Computed values

## 3R-molybdenum disulphide
LDA (VWN) results
calculated band gap: 0.91 eV

## monoclinic intermetallic OsRuRh8 [P2/m, no. 10], under biaxial strain of -3% in the (100) plane
HSE06 results
energy relative to the unstrained cell: 56.15 meV/atom
mean in-plane stress, positive in tension: -23.86 GPa

## Pb3SnSeSTe2 [Pm], Pm order with 40% unlike pairs
SevenNet-0 (machine-learned potential) results
volume: 31.4 Å³/atom

## trigonal ordered Sb2S1.5SeTe0.5 [P3m1, no. 156]
rev-vdW-DF2 results
volume: 27.1 Å³/atom

## orthorhombic TaW3Se8 (tantalum tungsten selenide) [Imm2, no. 44], [100] axis strained uniaxially by +1%
LDA results
density of states within about 0.4 eV of the Fermi level: 0.282 states/eV per atom

## HgTlAsSe [R3m]
LDA results
density of states within about 0.2 eV of the Fermi level: 0.056 states/eV per atom

## tetragonal intermetallic Y3PdMg2 [P4/mmm, no. 123]
PET-OMat-S (machine-learned potential) results
elastic constant C44: 27.51 GPa
Poisson's ratio (Hill average): 0.316
longitudinal speed of sound in a polycrystal: 4.115 km/s
transverse speed of sound in a polycrystal: 2.132 km/s
elastic Debye temperature: 242.1 K

## tetragonal intermetallic Ti3Cu5 [P4/mmm, no. 123]
SevenNet-l3i5 (machine-learned potential) results
lowest optical phonon at the zone centre (negative if imaginary): 85.24 cm⁻¹

## rhombohedral TiSe2 (titanium diselenide) [R-3m, no. 166], 4 GPa
HSE06+D3(BJ) results
density of states within about 0.2 eV of the Fermi level: 0.159 states/eV per atom
mean Fermi velocity: 5.138 10⁵ m/s

## Kr [Fm-3m], +3% biaxial strain in the (111) plane, other dimensions held
MACE-MPA-0+D3(BJ) (machine-learned potential) results
energy relative to the unstrained cell: 1.405 meV/atom
mean in-plane stress, positive in tension: 0.134 GPa

## tetragonal CrCuGa2Ir2Ti2 [P-4m2, no. 115], [100] axis strained uniaxially by +1%
PBEsol results
density of states within about 0.2 eV of the Fermi level: 0.524 states/eV per atom
spin polarisation near the Fermi level: -42.50 %
largest spin moment on one atom: 1.331 μB
energy relative to the unstrained cell: 0.769 meV/atom
uniaxial stress, positive in tension: 2.095 GPa

## LiAc2OsSe6 [Fm-3m]
PBEsol results
formation energy: -1.00 eV/atom

## orthorhombic Br2ClTi [Amm2, no. 38], under biaxial strain of -1% in the (100) plane
r2SCAN+D3(BJ) results
energy relative to the unstrained cell: 0.923 meV/atom
mean in-plane stress, positive in tension: -0.342 GPa

## orthorhombic intermetallic Hf2CoAl3 [Cmmm, no. 65]
PBEsol results
density: 8.502 g/cm³
mean distance to the nearest neighbour: 2.700 Å
lattice constant a: 3.817 Å
lattice constant b: 12.09 Å
lattice constant c: 4.206 Å
mean distance from the Hf site to its 12 nearest neighbours: 2.872 Å

## In5GaAlP7 [R3m], -1.2% biaxial strain in the (0001) plane
PBEsol results
mean electron effective mass: 0.09 m_e

## tetragonal intermetallic Pt3HgIn2 [P4/mmm, no. 123]
BEEF-vdW results
remark: doubtful: it relaxed to a cell whose proportions differ from the given one's by over 8%
volume: 18.7 Å³/atom